## Ge dangling bond (backed by three Si) with added H near the interface of SiO2 on relaxed Si0.75Ge0.25(001), 0.6 Å into the Si0.75Ge0.25 from interface 2
r2SCAN results
remark: one site in one model; shallow levels aren't counted; a lower structure may be missing
stable charge across the gap of Si0.75Ge0.25: 0.00 e